According to DFT-r2SCAN, an In atom (bonded to 5 O and 1 H; to 6 O without the defect; 2.00 Å from the defect) at an O vacancy holding one H (charge -1; as H on metal; the missing O was bonded to 3 In; nearest metals In at 1.9 Å, In at 2.0 Å, In at 2.7 Å, Zn at 3.0 Å and Zn at 3.1 Å) in In-Zn-O in the amorphous phase (In:Zn at. ratio 2:1) (remark: such values missed their lab check, which had only other elements; a learned potential made the glass; it may ionize in a larger cell; metals trap two of the electrons, and in HSE06 such forms are almost never as stable as charge +1) has a quadrupole coupling C_Q of ¹¹⁵In of -227 MHz and a field-gradient asymmetry η of 0.70. At the LAK on r²SCAN geometries level, an In atom (bonded to 6 O; 3.61 Å from the defect) at an O vacancy holding two H (charge +2; as one H on metal and a hydroxyl; the missing O was bonded to 2 In and 1 Zn; nearest metals Zn at 1.9 Å, In at 2.3 Å, In at 2.5 Å, Zn at 2.7 Å and In at 3.4 Å) in In-Zn-O in the amorphous phase (In:Zn at. ratio 5:1) (remark: such values missed their lab check, which had only other elements; a learned potential made the glass) shows a quadrupole coupling C_Q of ¹¹⁵In of -187 MHz. According to DFT-r2SCAN, an In atom (neighbours O at 2.04, 2.05, 2.10, 2.16 and 2.35 Å; nearest metal In at 3.07 Å; 2.32 Å from the defect) at interstitial H (charge +1; as a hydroxyl; nearest metals In at 2.3 Å, Ga at 2.4 Å, Ga at 2.7 Å, In at 3.0 Å and In at 3.2 Å) in In-Ga-O in the amorphous phase (In:Ga at. ratio 2:1) (remark: such values missed their lab check, which had only other elements; a learned potential made the glass) has a quadrupole coupling C_Q of ¹¹⁵In of -249 MHz and a field-gradient asymmetry η of 0.80.